With LDA, we obtain for Sc2TiPd intermetallic (P4/mmm) a calculated band gap of 0.00 eV.
Calculations on La2TiN2Se2 (I4/mmm) with PET-OMat-S+D3(BJ) (machine-learned potential) yield a volume of 18.3 A^3/atom.